Compound	Symmetry	Theory	Bulk modulus [GPa]
NaAlTe2	P-3m1	DFT (r2SCAN)	39
rhombohedral platinum aluminum silicide Pt₆Al₈Si	R-3, #148	PET-MAD-S 1.6 (machine-learned potential)	146